DFT results

borophosphosilicate glass with three B and two P to 14 Si (modelled as Si28B6P4O75), reaction P-O + NH3 → P-NH2 + H-O of one molecule with one P-O bond, at one 1.58 Å bond picked for a low transition state and for a low product, with the attacked P bonded to 4 O, and the leaving O to 1 P and 1 Si at an angle of 122° to the bond by r2SCAN on r2SCAN+rVV10 geometries (remark: barely checked against measurements; the glass is a bond-switching model; probably about 0.2 eV too low, to judge by coupled cluster on molecules) -> transition-state energy (relative to the free gas and the empty glass) 1.21 eV
bare (111) face of copper, reaction [I]* + Hf(NMe2)4 → NMe2* + [I]Hf(NMe2)3 (Hf(NMe2)4 = tetrakis(dimethylamido)hafnium) at a full inhibitor layer of iodoethane (bound by EtI → C2H5* + I*; 2.7 per nm²), in-plane cell area 1.48 nm² by rev-vdW-DF2//r2SCAN+rVV10 (remark: not checked against measurements; from a constrained structure, not a true saddle) -> transition-state energy (relative to the separated reactants) 0.92 eV, activation barrier (from the adsorbed state) 1.55 eV
bare noncrystalline Al2O3, reaction MoCl5 → MoCl4* + Cl* at a full inhibitor layer of (dimethylamino)trimethylsilane (bound by SiMe3(NMe2) → SiC4H12N* + CH3*; 0.9 per nm²), in-plane cell area 1.11 nm² by HSE06-D3(BJ)//r2SCAN+rVV10 (remark: not checked against measurements; an unconfirmed saddle; one patch of a glass that a learned potential made) -> transition-state energy (relative to the separated reactants) -1.16 eV, activation barrier (from the adsorbed state) 0.48 eV
clean TiN(100), reaction [C6H5N]H* + Mo(NMe2)4 → [C6H5N]Mo(NMe2)3* + HNMe2 (Mo(NMe2)4 = tetrakis(dimethylamido)molybdenum) at a full inhibitor layer of aniline (bound by aniline → C6H6N* + ½ H2; 4.5 per nm²), less one molecule per cell,, in-plane cell area 1.78 nm² by rev-vdW-DF2//r2SCAN+rVV10 (remark: not checked against measurements) -> transition-state energy (relative to the separated reactants) 1.61 eV, activation barrier (from the adsorbed state) 2.29 eV, reaction energy (from the separated reactants to the adsorbed products) 1.11 eV, reaction energy (from the separated reactants to the separated products) 0.74 eV
HfO2 in the amorphous state, reaction Hf-O + CH3OH → Hf-OCH3 + H-O of one molecule with one Hf-O bond, one bond chosen as representative, 2.2 Å long, coordination 8 O at the attacked Hf and 3 Hf at the leaving O, angles to the bond at that O 103° and 144° by r2SCAN+rVV10 (remark: barely checked against measurements; a learned potential made the glass; other bonds change too; probably about 0.2 eV too low, to judge by coupled cluster on molecules; the search is unsure in glasses with a metal; the attacked bond doesn't fully break) -> transition-state energy (relative to the free gas and the empty glass) 4.28 eV
SiOCH, modeled as methylated amorphous SiO2 with 2.8 Si-CH3 and 1.4 OH per nm², reaction [C8H18O3P]* + Ru(tmm)(CO)3 → [C8H18O3P]Ru(tmm)(CO)2* + CO (Ru(tmm)(CO)3 = tricarbonyl(trimethylenemethane)ruthenium) at a full inhibitor layer of octylphosphonic acid (bound by OctPO3H2 + OH* → PC8H18O3* + H2O; 0.7 per nm²), in-plane cell area 1.45 nm² by ωB97M-V//r2SCAN+rVV10 (remark: not checked against measurements; an unconfirmed saddle; one patch of a glass that a learned potential made; the slab may have a lower form) -> transition-state energy (relative to the separated reactants) 1.16 eV, activation barrier (from the adsorbed state) 1.86 eV
amorphous Si3N4 with 4.3×10¹⁴ cm⁻² NH2 and 4.3×10¹⁴ cm⁻² NH, reaction N-H* + HfCl4 → N-HfCl3* + HCl at a full inhibitor layer of 2,2,6,6-tetramethyl-3,5-heptanedione (enol) (bound by Hthd + NH2* → C11H19O2* + NH3; 1.7 per nm²), less one molecule per cell,, in-plane cell area 1.16 nm² by optB88-vdW//r2SCAN+rVV10 (remark: not checked against measurements; its edge-sharing tetrahedra may be unusually reactive; one patch of a glass that a learned potential made; the reference layer relaxed to a lower form; the slab has a lower form) -> transition-state energy (relative to the separated reactants) -0.81 eV, activation barrier (from the adsorbed state) 1.19 eV, shift of the transition-state energy by the inhibitor (inhibited less uninhibited surface, each at its best site) 0.42 eV, reaction energy (from the separated reactants to the adsorbed products) -1.12 eV, reaction energy (from the separated reactants to the separated products) -0.64 eV
bare W(110), reaction SiH3(NSi2H6) → SiH2(NSi2H6)* + H* at a full inhibitor layer of (dimethylamino)trimethylsilane (bound by SiMe3(NMe2) → SiC5H14N* + ½ H2; 2.0 per nm²), less one molecule per cell,, 1.48 nm² cell by r2SCAN+rVV10 (remark: not checked against measurements) -> transition-state energy (relative to the separated reactants) -6.79 eV, activation barrier (from the adsorbed state) 0.08 eV, shift of the transition-state energy by the inhibitor (inhibited less uninhibited surface, each at its best site) 0.13 eV, reaction energy (from the separated reactants to the adsorbed products) -7.21 eV
bare (110) face of molybdenum, reaction Mo(C6H6)2 → C12H11Mo* + H* (by C-H scission) at a full inhibitor layer of (dimethylamino)trimethylsilane (bound by SiMe3(NMe2) → SiC5H14N* + ½ H2; 2.0 per nm²), in-plane cell area 1.54 nm² by rev-vdW-DF2//r2SCAN+rVV10 (remark: not checked against measurements; a structure isn't fully relaxed; an unconfirmed saddle; the inhibitors move aside, over an unknown barrier) -> transition-state energy (relative to the separated reactants) 0.60 eV, shift of the transition-state energy by the inhibitor (inhibited less uninhibited surface, each at its best site) 3.53 eV
amorphous hydrogenated silicon carbonitride (a-SiCN:H) containing 39 at.% hydrogen (Si36N22C28H54 model), reaction Si-H + H2O → Si-OH + H2 of one molecule with one Si-H bond, scissile bond 1.49 Å, one site picked for a low-lying TS, Si reaction center bound to 1 H, 2 N and 1 C, departing H bound to 1 Si by PBE0-D3(BJ) on r2SCAN+rVV10 geometries (remark: barely checked against measurements; the glass is a bond-switching model; other bonds change too; probably about 0.2 eV too low, to judge by coupled cluster on molecules) -> transition-state energy (relative to the free gas and the empty glass) 1.29 eV, activation barrier (from the molecule's lowest state beside the bond) 1.67 eV
bare (0001) face of ruthenium, reaction [C2H5O]* + Ru(dmbd)(CO)3 → [C2H5O]Ru(dmbd)(CO)2* + CO (Ru(dmbd)(CO)3 = tricarbonyl(2,3-dimethylbutadiene)ruthenium) at a full inhibitor layer of ethanol (bound by EtOH → C2H5O* + ½ H2; 5.7 per nm²), in-plane cell area 1.57 nm² by rev-vdW-DF2//r2SCAN+rVV10 (remark: not checked against measurements; a spectator ligand has slipped on or left its metal; an unconfirmed saddle) -> transition-state energy (relative to the separated reactants) 1.98 eV, activation barrier (from the adsorbed state) 2.36 eV